formula & case & functional & remark & result \\
\hline
two-atom system of uncharged Be and Hg in free space & ΔE = E$_{pair}$ − ΣE_atom, lowest electronic state identified & scalar-relativistic Hartree-Fock & not checked against measurements & E$_{int}$ at R = 1 Å 48.38 eV; E$_{int}$ at R = 1.1 Å 32.04 eV; E$_{int}$ at R = 1.2 Å 21.71 eV; E$_{int}$ at R = 1.3 Å 14.98 eV; E$_{int}$ at R = 1.4 Å 10.48 eV; E$_{int}$ at R = 1.5 Å 7.416 eV \\
Al-substituted polar orthorhombic ZrO$_2$ with Al on 6.25% of cation sites and 1.56% of the O sites vacant to compensate it & single-domain (001) epitaxial film at -1% in-plane biaxial strain, single Zr$_{30}$Al$_2$O$_{63}$ SQS, 1 ∥ long axis, 3 ∥ polarization defined relative to the fluorite phase & r2SCAN+rVV10 & not checked against measurements & e$_{33}$ -1.48 C/m2; e$_{31}$ -1.50 C/m2; e$_{32}$ -2.22 C/m2; e$_{15}$ -0.27 C/m2; e$_{24}$ 1.03 C/m2 \\